- Ni grain-boundary diffusion in the (11-24)[1-100] symmetric tilt GB of HCP Ru: RPBE (remark: the same calculation in r2SCAN missed its lab check) vacancy-mediated migration barrier of substitutional Ni on Ru sites along [1-100], as an Ni–vacancy pair 1.70 eV, vacancy-mediated migration barrier of substitutional Ni on Ru sites along [22-4-3], as an Ni–vacancy pair 1.52 eV, migration energy of the Ni interstitial or interstitialcy along [1-100] 2.03 eV, migration energy of the Ni interstitial or interstitialcy along [22-4-3] 1.73 eV